DFT results

Mn4FePtNi4 [P4mm], -0.8% biaxial strain in the (001) plane
functional: optB88-vdW
density of states N(E) averaged over approximately EF ± 0.2 eV: 0.867 states/eV per atom
spin polarization near EF: -31.91 %
largest local magnetic moment (spin contribution): 3.388 μ_B